Q: What does r2SCAN on HSE06 geometries give for Au in an interstitial position (Au_i) in 4H-silicon carbide (4H polytype, charge +2, spin 1/2, about Cs symmetry, nucleus: Au with 4 C at 2.04 to 2.38 Å and 1 Si at 2.31 Å, part of the defect, 2.1 Å from the atom with the most spin) (remark: transition-metal guests' couplings missed their lab check; rough, as it's sensitive to the k-mesh; the orbital term is left out, and may be large)?
A: The ¹⁹⁷Au Fermi contact term a_iso is -30.0 MHz and the axial hyperfine constant b of the ¹⁹⁷Au nucleus (where A∥ = a + 2b) is 21.0 MHz.

Task: estimate the r2SCAN meta-GGA result for an O atom (bonded to 3 In; 3.46 Å from the defect) at an O vacancy (charge 0; the missing O was bonded to 3 Ga; nearest metals Ga at 1.5 Å, In at 2.2 Å, Ga at 2.8 Å, Ga at 2.9 Å and Ga at 3.4 Å) in amorphous In-Ga oxide (In:Ga = 1:2) (remark: not checked against measurements; a learned potential made the glass; with the core hole its sign may differ).
Answer: initial-state oxygen 1s core-electron binding energy minus its mean value in the film without defects -0.67 eV and initial-state chemical shift of the O 1s XPS binding energy from the same atom's defect-free value -0.56 eV

Q: What does r2SCAN+rVV10//rev-vdW-DF2 give for SiH3SiH2SiH2 on CO-covered, Si-terminated CoSi2(111) (CO coverage 3.6 nm⁻²) (1.12 nm² cell) (remark: the same calculation in rev-vdW-DF2 missed its lab check on clean surfaces)?
A: The ΔE_form (ref. SiH4(g) and H2(g)) is -0.96 eV.

Task: estimate the HSE06 hybrid DFT result for interstitial hydrogen close to the interface between pseudomorphic In0.5Ga0.5P and GaAs(001) (0.4 Å into the GaAs from interface 1, bonded to 1 P at charge +1, bonded to 1 Ga at charge -1) (remark: one site in one model; its depth differs with its charge; this method missed its lab check).
Answer: ε(+1/-1) − E_VBM, GaAs 0.85 eV, conduction band minimum of GaAs minus the (+1/-1) charge transition level 0.40 eV, ε(+1/-1) − E_VBM, In0.5Ga0.5P 1.20 eV and conduction band minimum of In0.5Ga0.5P minus the (+1/-1) charge transition level 0.56 eV